Computed values

PBEsol+SOC run on CrMoN2 [P4/mmm, tetragonal] finished: theoretical electronic band gap = 0.00 eV
SevenNet-0 (machine-learned potential) run on AlCrFe2 [F-43m, cubic] finished: V/N = 12.3 Å3/atom
DFT-PBEsol run on AlInMgTe4 [I-4, tetragonal] (remark: without LO-TO splitting) finished: ω_max(Γ) = 323 cm⁻¹
r²SCAN+D3(BJ) run on IOPu [P4/nmm, tetragonal] finished: largest local spin magnetic moment μ_spin = 4.365 μB
DFT-r2SCAN run on NbRh2 [Fd-3m, cubic] finished: density ρ = 10.71 g/cm^3, average nearest-neighbor distance ⟨dNN⟩ = 2.685 Å, unit cell dimension a = 7.182 Å, average Rh-site bond length (6 nearest neighbors) = 2.539 Å
DFT-r2SCAN run on AlTa2W8 [C2/m, monoclinic] finished: θD from elastic constants = 333.8 K
vdW-DF run on Pt3Ti2 [Cmcm, orthorhombic], fixed Ti2Ni3 cell finished: density of states within about 0.2 eV of the Fermi energy = 0.726 states/eV per atom
DFT-HSE06 run on Al3LaMg4 [P4/mmm, tetragonal] finished: theoretical electronic band gap = 0.00 eV
revTPSS run on As2Mo2P [Imm2, orthorhombic], ordered, space group Imm2, 30% unlike pairs finished: theoretical electronic band gap = 0.00 eV
TASK run on SBr3 [Cm] (remark: doubtful) finished: hole conductivity effective mass (directional harmonic mean) = 4.189 m0
DFT-PBEsol run on CaTi2O5 [P-1], on the lattice of CaGe2O5 finished: electron effective mass m* = 1.25 m0
PET-OMAD-S (machine-learned potential) run on Hg2KPb2Rb3 [Pm, monoclinic] (remark: without LO-TO splitting) finished: ω_max(Γ) = 134 cm⁻¹